Calculated properties

Pd2Te3 [P-3m1] was studied in MACE-MPA-0 (machine-learned potential), where its E_form equals -0.37 eV/atom. Within MACE-MPA-0 (machine-learned potential), tetragonal titanium molybdenum carbide Ti₄MoC₄ [#87] is found to have an E_form of -0.75 eV/atom. Within SCAN, orthorhombic aluminum gallium telluride AlGaTe₅ [#36] (remark: doubtful: it includes the strain energy of another functional's geometry) is found to have an E_form of -0.31 eV/atom. An isolated sheet of rhombohedral germanium phosphide [#160] (number of layers: 1) was studied in BEEF-vdW (remark: doubtful: it includes the strain energy of another functional's geometry), where its E_form equals 0.04 eV/atom. Ni2Ag2In5Bi [P3m1] was studied in optPBE-vdW (remark: doubtful: it includes the strain energy of another functional's geometry), where its E_form equals 0.05 eV/atom. rhombohedral Ta-Cr-Fe compound Ta₂Cr₃Fe [#166] was studied in DFT (r2SCAN) (remark: doubtful), where its E_form equals 0.05 eV/atom. monoclinic Pb₄Se₂SnTe₃ [#8] was studied in DFT (PBEsol), where its E_form equals -0.41 eV/atom. Within DFT (PBEsol), orthorhombic scandium tantalum phosphide Sc₄TaP₅ [#71] is found to have an E_form of -1.37 eV/atom. Within hybrid DFT (HSE06), rhombohedral Mg-Ag-Ga compound MgAg₃Ga₃ [#148] (remark: doubtful: it includes the strain energy of another functional's geometry) is found to have an E_form of -0.05 eV/atom. tetragonal titanium ruthenium silicide Ti₄Ru₅Si [#123] was studied in DFT (r2SCAN), where its E_form equals -0.83 eV/atom. Within DFT (r2SCAN), orthorhombic Ba-Zn-Ga compound BaZnGa [#62] is found to have an E_form of -0.36 eV/atom. hexagonal scandium palladium lead germanide ScPd₆PbGe [#174] was studied in PET-OMAD-S (machine-learned potential), where its E_form equals -0.50 eV/atom. Within rVV10, a sheet of NbS2F2 [P-1] (1 layer) is found to have an E_form of -1.93 eV/atom. Within SevenNet-l3i5 (machine-learned potential), La2Rh2Au [P4/mbm] is found to have an E_form of -0.75 eV/atom. orthorhombic Mg-Sn compound Mg₅Sn₂ [#72] was studied in BLYP (remark: doubtful: it includes the strain energy of another functional's geometry), where its E_form equals -0.08 eV/atom. Within DFT (r2SCAN), monoclinic potassium sodium bismuth antimonide K₃Na₃BiSb [#8] (remark: doubtful: it includes the strain energy of another functional's geometry) is found to have an E_form of -0.54 eV/atom.